Simulation summary

[RPBE + harmonic transition-state theory on rescaled r2SCAN geometries and vibrations] Ni2Al3 in P-3m1, C migration by the interstitial mechanism, in the fastest direction, within the (001) plane (remark: not checked against measurements): log10 of the diffusion prefactor D0 in m²/s (400 °C) = -6.8